Task: estimate the PBEsol result for the titanium nickel aluminum antimonide Ti2Ni2AlSb (R3m) (ε_biax = +1.6% in the (0001) plane).
Answer: strain energy Es 6.313 meV atom⁻¹ and mean in-plane normal stress in the tension-positive convention 4.117 GPa

Task: estimate the PBEsol result for the erbium nickel silicide ErNi2Si2 (I4/mmm) (ε_biax = +1.5% in the (100) plane) (remark: doubtful).
Answer: strain energy Es 4.560 meV atom⁻¹

Task: estimate the PBEsol result for the Li-Pb-Al-Bi compound LiPbAlBi2 (Pmmm) (ε_biax = +1.2% in the (001) plane).
Answer: strain energy Es 0.527 meV atom⁻¹ and mean in-plane normal stress in the tension-positive convention 0.226 GPa

Task: estimate the PBE result for the indium gallium antimonide In2GaSb3 (Cc) (ε_biax = -0.5% in the (010) plane).
Answer: strain energy Es 0.411 meV atom⁻¹ and mean in-plane normal stress in the tension-positive convention -0.380 GPa

Q: What does MACE-MPA-0 (machine-learned potential) give for In2Al2PBi3 (Pmm2) (ε_biax = +2.4% in the (010) plane)?
A: The strain energy Es is 6.836 meV atom⁻¹ and the mean in-plane normal stress in the tension-positive convention is 1.387 GPa.

Task: estimate the PBEsol result for the barium silicide Ba3Si4 (P42/mnm) ((110) plane strained biaxially by +1.5%, remaining dimensions unchanged).
Answer: strain energy Es 3.359 meV atom⁻¹ and mean in-plane normal stress in the tension-positive convention 1.267 GPa

Q: What does r2SCAN give for a 2D slab of hafnium titanium sulfide Hf3TiS8 (strained +1% along both in-plane axes)?
A: The strain energy Es is 2.362 meV atom⁻¹ and the mean in-plane stress (σxx + σyy)/2 (negative in compression) is 0.993 N/m.

Q: What does SevenNet-l3i5+D3(BJ) (machine-learned potential) give for rhombohedral AlLaO3 (+3% uniaxial deformation along [0001])?
A: The strain energy Es is 10.02 meV atom⁻¹ and the uniaxial normal stress (compression negative) is 9.720 GPa.

Task: estimate the PBEsol result for a 2D slab of Bi3SbTe6 (strained +0.8% along both in-plane axes).
Answer: strain energy Es 0.902 meV atom⁻¹ and mean in-plane stress (σxx + σyy)/2 (negative in compression) 0.566 N/m

Task: estimate the rigid-ion Morse (force field) result for ilmenite-type TiNiO3 (ε_biax = +2.4% in the (0001) plane).
Answer: strain energy Es 14.87 meV atom⁻¹ and mean in-plane normal stress in the tension-positive convention 9.259 GPa

Q: What does PET-MAD-S 1.6 (machine-learned potential) give for the sodium molybdenum oxide Na2MoO4 (Fd-3m) (ε_biax = +1.5% in the (111) plane)?
A: The strain energy Es is 1.742 meV atom⁻¹ and the mean in-plane normal stress in the tension-positive convention is 1.392 GPa.

Task: estimate the PBEsol result for SnSiO4 (P2) (+1.5% uniaxial deformation along [100]).
Answer: strain energy Es 0.647 meV atom⁻¹ and uniaxial normal stress (compression negative) 1.014 GPa